| compound | symmetry | case | functional | remark | ΔEf [eV] |
|---|---|---|---|---|---|
| copper cadmium germanium selenide | Pc, #7 | neutral Cu_Ge center, 32-atom simulation cell, with respect to the elemental phases | DFT (PBEsol) | - | 0.91 |
| SrGeN2 | P21/c, #14 | neutral V_N center (3-fold site), 32-atom simulation cell, with respect to the elemental phases | PET-OMat-S (machine-learned potential) | - | 1.75 |
| CdLi2GeS4 | Pmn21, #31 | neutral V_Cd center, 32-atom simulation cell, with respect to the elemental phases | hybrid DFT (HSE06) | - | 4.91 |
| Ti4GeSb7 | Pm, #6 | neutral V_Ti center (site 3 of 4), 24-atom simulation cell, with respect to the elemental phases | MACE-MPA-0 (machine-learned potential) | - | 1.78 |
| Mn2SCl2 | C2/m | neutral S-on-Mn antisite, 30-atom cell, from the pure elements | optB88-vdW | doubtful: it includes the strain energy of another functional's geometry | 2.33 |
| In4Ca3Ge2 | P31m, #157 | neutral V_In center (9-fold site), 27-atom simulation cell, with respect to the elemental phases | hybrid DFT (HSE06) | doubtful: it includes the strain energy of another functional's geometry | 0.34 |
| Hf6NbC7 | R-3m | neutral C vacancy (site 4 of 4), 42-atom cell, from the pure elements | DFT (PBEsol) | - | 1.16 |
| CuAg3 | P4/nmm, #129 | neutral Cu_i center, Cu-rich environment, 32 atoms per supercell | r2SCAN+SOC | doubtful: it includes the strain energy of another functional's geometry | 2.29 |
| AlAg4Sc5 | P4/mmm, #123 | neutral V_Ag center (14-fold site), 40-atom simulation cell, with respect to the elemental phases | DFT (r2SCAN) | - | 1.51 |
| TaNb2Mn3 | P4/mmm | neutral H interstitial, 24-atom cell, from the pure elements | DFT (r2SCAN) | - | 0.18 |
| WLi2F6 | P-31m, #162 | neutral O_i center, 27-atom simulation cell, with respect to the elemental phases | DFT (r2SCAN) | - | -3.65 |
| TaMo15 | Pm-3m | neutral Mo vacancy (site 3 of 4), 32-atom cell, Ta-rich | DFT (r2SCAN) | - | 3.49 |
| Ag3LiBr4 | I-42m, #121 | neutral V_Ag center (site 2 of 2), 32-atom simulation cell, with respect to the elemental phases | DFT (PBEsol) | - | 0.78 |
| Ga4N3P | I-42m, #121 | neutral V_N center (site 1 of 2), 32-atom simulation cell, with respect to the elemental phases | DFT (r2SCAN) | - | 3.34 |
| Y5Ni2As | Fmmm | neutral As vacancy, 32-atom cell, from the pure elements | hybrid DFT (HSE06) | doubtful: it includes the strain energy of another functional's geometry | 3.93 |
| Ag2TcI6 | R-3 | neutral Li interstitial, 36-atom cell, from the pure elements | optB88-vdW | doubtful: it includes the strain energy of another functional's geometry | -1.90 |